Within DFT-PBEsol, S substituting for Al at the coincidence interface of Al3Sc(111) with O-terminated α-quartz SiO2(0001) (one solute atom per 0.87 nm², matched at 3:4 surface cells, rotated by 30°, SiO2 strained by 1.7% and 1.7%) (remark: the same calculation in r2SCAN missed its lab check; an idealized interface, with no sites tried inside the SiO2; the partner has distorted; a lower structure may exist; the conductor would break within itself first; the fracture surfaces are metastable; the bare oxygen-rich face may have a lower form) is found to have an effect of solute on work of separation, per solute atom, Rice-Wang (positive = cohesion-enhancing, negative = embrittling), Al3Sc-side fracture surface carrying the solute of -0.17 eV.
Within rev-vdW-DF2, CH2OH(a) → CHOH(a) + H(a) on the W(110) facet is found to have a C-H bond length in the transition state (breaking bond) of 1.58 Å, an abs(ν_imag) at the TS, rigid slab of 1018 1/cm, a total net Bader charge of the adsorbed species in the TS geometry of -0.82 e and an E_ZPE(TS) − E_ZPE(IS) of -0.12 eV.
Nb on In's site in zinc-blende InP [F-43m] (neutral, 2 unpaired electrons, 1e20 defects/cm³) was studied in PBEsol (partly with r²SCAN force constants) + T-matrix and Boltzmann transport (remark: the same calculation in r2SCAN missed its lab check; leaves out scattering by the defect's spin or reorientation; from a small supercell, whose images affect the defect strongly), where its phonon thermal conductivity at room temperature with the defect's mass mismatch but unchanged force constants equals 45.6 W m⁻¹ K⁻¹ and its lattice thermal conductivity at room temperature with defect scattering from force-constant changes only equals 31.8 W m⁻¹ K⁻¹.
Within scalar-relativistic ωB97M-V, an isolated pair of neutral Y and Pt atoms (lowest electronic state found, classical scattering by the repulsive part of the potential, by centre-of-mass energy) (remark: not checked against measurements) is found to have a σ_MT(E = 100 eV) of 4.94 Å², a σ_MT(E = 300 eV) of 3.32 Å², a σ_MT(E = 1000 eV) of 1.95 Å² and a σ_MT(E = 3000 eV) of 1.08 Å².
rutile TiO2 with 2 Al for Ti and 1 O vacancy in 16 formula units (lowest arrangement found, (110) film at -2% biaxial strain, space group Fmm2) was studied in DD-PBE0 on r²SCAN+rVV10 geometries (remark: not checked against measurements; the rutile cell can't hold a distortion that may lower it; for one orientation of the dopants), where its calculated E_g equals 3.48 eV.
Within HSE06 (partly with r²SCAN force constants) + T-matrix, a P_O center in indium gallium zinc oxide (ZnInGaO4) [R3m, rhombohedral] (modeled as an ordered structure, phosphorus relaxed away from the oxygen site surrounded by 3 Ga and 1 Zn atoms, defect charge +1) (remark: not checked against measurements; the defect's scattering is probably a little low; a weak resonance can come from the cell's size; the real, disordered material conducts heat much less well) is found to have a ν_res for phonon scattering of 2.1 THz.
AlH2Cl on the mixed aluminum/scandium-terminated Al3Sc (111) surface was studied in rev-vdW-DF2 (remark: this method missed its lab check; some starts fell apart, so it may be short-lived), where its adsorbate binding energy (negative = attractive) equals -1.72 eV and its formation energy w.r.t. Al(s) + HCl(g) + H2(g) equals -1.90 eV.
La-doped tetragonal (P42/nmc) Hf0.5Zr0.5O2 with La on 12.5% of cation sites and compensating vacancies on 3.12% of O sites (0% biaxial strain relative to the polar phase's (001) plane, lowest-energy orientation for this phase, one Hf14Zr14La4O62 SQS cell) was studied in r²SCAN+rVV10 (remark: this method missed its lab check; the tetragonal cell is distorted, and is tetragonal only on average), where its mean strain-clamped static permittivity, electronic plus ionic equals 29.3, its out-of-plane static permittivity at fixed strain, fourfold axis in plane equals 30.1, its smallest principal component of the clamped static dielectric tensor equals 27.1, its intermediate principal low-frequency dielectric constant at constant strain, ionic plus electronic equals 30.2 and its largest eigenvalue of the static dielectric tensor at fixed strain equals 30.6.
Within optB88-vdW//rev-vdW-DF2, the reaction MoOCl2* → MoOCl* + Cl* on Mo/N-terminated β-Mo2N(001) (remark: this method puts whole depositions too far uphill) is found to have a ΔE_rxn (species adsorbed separately) of -0.51 eV.
The band of the O-H stretch of OH bonded to Si (3 modes per cell) at the reacting site before the step O-H* + Hf(OMe)4 → O-Hf(OMe)3* + MeOH on α-cristobalite SiO2(101) with 4.9 single silanols per nm² (1.6 nm² cell) was studied in rev-vdW-DF2 (remark: not checked against measurements), where its absolute IR intensity A per cell (E-field perpendicular to the surface) equals 7.7 km/mol.
Within transition-state theory on r²SCAN+rVV10, the reaction [C2H3O2]* + Ru(dmbd)(CO)3 → [C2H3O2]Ru(dmbd)(CO)2* + CO (Ru(dmbd)(CO)3 = tricarbonyl(2,3-dimethylbutadiene)ruthenium) at a full inhibitor layer of acetic acid (bound by AcOH + NH2* → C2H3O2* + NH3; 4.3 per nm²), less one molecule per cell, on amorphous Si3N4 with 4.3×10¹⁴ cm⁻² NH2 and 4.3×10¹⁴ cm⁻² NH (1.16 nm² supercell, gas pressure 10 Pa) (remark: not checked against measurements; an unconfirmed saddle; its edge-sharing tetrahedra may be unusually reactive; one patch of a glass that a learned potential made; the slab has a lower form; with estimated vibrations) is found to have a log10 of the net rate per site in s⁻¹ at 150 °C, for this reaction in the absence of competing ones of -16.0, a log10 of the net rate per site in s⁻¹ at 250 °C, for this reaction in the absence of competing ones of -13.6 and a log10 of the net rate per site in s⁻¹ at 350 °C, for this reaction in the absence of competing ones of -11.9.
An inhibitor layer of (dimethylamino)trimethylsilane (bound by SiMe3(NMe2) → SiC5H14N* + ½ H2) on bare (0001) face of cobalt (supercell area of 1.47 nm²) was studied in optB88-vdW//r²SCAN+rVV10 (remark: r2SCAN+rVV10 missed its lab check on layers' densities and losses), where its ΔE per molecule added, θ = 0 → 0.7 nm⁻² equals -0.64 eV, its ΔE per molecule added, θ = 0.7 → 1.4 nm⁻² equals -0.53 eV, its ΔE per molecule added, θ = 1.4 → 2 nm⁻² equals -0.49 eV and its ΔE per molecule added, θ = 2 → 2.7 nm⁻² equals 0.38 eV.